GGA-PBEsol predicts that Cs2Ga2Br3Cl3 in P1 has a calculated band gap Eg of 3.34 eV.
M05 predicts that the cesium yttrium telluride CsYTe2 in R3m, rhombohedral (lattice fixed to that of CsBiTe2) has a calculated band gap Eg of 3.17 eV.
HSE gives the Sr-In-Bi compound SrInBi in P3m1, trigonal a calculated band gap Eg of 0.25 eV.
HSE gives the scandium gallium aluminum nitride Sc2Ga2AlN5 in R3m, rhombohedral (lattice fixed to that of In2Ga2AlN5) a calculated band gap Eg of 3.36 eV.
HISS gives K2InH5 in P4/mmm a calculated band gap Eg of 2.55 eV.
r²SCAN gives AlB2N3 in I-4m2, tetragonal a calculated band gap Eg of 3.82 eV.
DD-RSH-CAM predicts that MgY2Te4 in R-3m has a calculated band gap Eg of 2.08 eV.
HSE predicts that NaGaGeO4 in I-4, tetragonal has a calculated band gap Eg of 5.20 eV.